First-principles data

Within LDA on r2SCAN+rVV10 geometries, an isolated slab of 6 cation layers cleaved from bulk brookite TiO₂ parallel to (001) (H₂O adsorbed on both surfaces at 1 per 50 Å² each, indexed to lattice parameters 9.2, 5.4 and 5.1 Å) (remark: not checked against measurements; these methods wrongly put other TiO2 phases below rutile) is found to have a 0 K formation energy E_f relative to bulk rutile (P42/mnm) and H₂O(g) of 166.2 meV per cation and an energy of the parent bulk crystal relative to bulk rutile (P42/mnm) of -31.7 meV per cation.